Computed values

[HSE06 hybrid DFT] GeSi3 [C2/m], on the lattice of SnSi3: calculated Eg^dir = 1.284 eV
[r2SCAN meta-GGA] GdCo3Pt2 [P6/mmm, #191]: cell volume per atom = 16.0 Å³/atom
[GGA-PBEsol] MgCuP [P63mc]: cell volume per atom = 14.7 Å³/atom
[HSE06 hybrid DFT] Rh5Zn [Cmmm, #65] (remark: without LO-TO splitting): highest optical phonon frequency at Γ = 232 cm-1
[EV93] YAgS2 [C2, #5]: electron effective mass = 0.55 mₑ
[PET-OMat-S (machine-learned potential)] MgLaZn2Ga [I-4m2, #119] (remark: without LO-TO splitting): highest optical phonon frequency at Γ = 241 cm-1
[vdW-DF] Ruddlesden-Popper Ba2ZrO4, [100] axis strained uniaxially by -1%: energy difference ΔE with respect to the unstrained lattice = 0.979 meV per atom, uniaxial stress (tension positive) = -1.778 GPa
[GGA-PBEsol] HfTi3C4 [Cmmm, #65] (remark: without LO-TO splitting): highest optical phonon frequency at Γ = 752 cm-1
[GGA-PBEsol] InGa4As5 [I-4, #82]: elastic modulus C33 = 102.5 GPa, elastic modulus C44 = 49.93 GPa, isotropic Poisson ratio (VRH) = 0.254, empirically estimated Vickers hardness = 5.883 GPa, longitudinal wave speed cL in a polycrystal = 4.679 km s⁻¹, isotropic aggregate VS = 2.688 km s⁻¹
[HSE06 hybrid DFT] Cu2ZnCl4 [P-42m], on the lattice of Cu2ZnBr4 (remark: without LO-TO splitting): highest optical phonon frequency at Γ = 250 cm-1
[DFT-LDA] MgCd3SeTe2S [Pm, #6]: bulk modulus B0 = 50 GPa
[HSE06 hybrid DFT] CsRb2AuF4 [Imm2, #44] (remark: without LO-TO splitting): highest optical phonon frequency at Γ = 323 cm-1
[r2SCAN meta-GGA] HfAlSi [Fdd2, #43]: density of states N(E) averaged over approximately EF ± 0.2 eV = 0.621 states/eV per atom, Drude plasma energy ħω_p averaged over directions = 5.352 eV, product of resistivity and electron mean free path, averaged over directions = 10.28 10⁻¹⁶ Ω m²
[DFT-LDA] NiCu4 [I4/m], on the lattice of PdCu4: density of states N(E) averaged over approximately EF ± 0.2 eV = 0.434 states/eV per atom
[GGA-PBEsol] Li2InBiCl6 [R-3, #148]: electron effective mass = 0.72 mₑ
[GGA-PBEsol] SnSi5 [I-4m2, #119], at 4.5 GPa (remark: without LO-TO splitting): highest optical phonon frequency at Γ = 501 cm-1
[TPSSh] SnHfO3 [P21/m]: calculated band gap = 2.34 eV
[PET-MAD-S 1.6 (machine-learned potential)] In2GaAs2Sb [P3m1, #156], [0001] axis strained uniaxially by -1.6%: cell volume per atom = 28.4 Å³/atom
[GGA-PBEsol] ScTi2B6 [P6/mmm, #191]: bulk modulus B0 = 242 GPa
[r2SCAN meta-GGA] AgCu5 [P4/mmm, #123], +1.5% [110] uniaxial strain, lateral dimensions fixed (remark: without LO-TO splitting): highest optical phonon frequency at Γ = 239 cm-1
[r²SCAN+D3(BJ)-ATM] RbTaF6 [Fm-3m]: low-frequency dielectric constant = 3.4
[r2SCAN meta-GGA] C49 TiSi2 [Cmcm, #63], [001] axis strained uniaxially by +1.5%: maximum first-shell bond length around silicon = 3.166 Å, strain averaged over the two transverse directions = -0.363 %
[HISS+SOC] Mg4SnSe2Te3 [R3m, #160], +1% (0001) biaxial strain: calculated Eg^dir = 1.654 eV, energy difference ΔE with respect to the unstrained lattice = 1.600 meV per atom, average in-plane stress (tensile positive) = 1.010 GPa
[SCAN] AlAsO4 [F-43m, #216] (remark: doubtful): hole effective mass (harmonic mean over directions) = 1.780 mₑ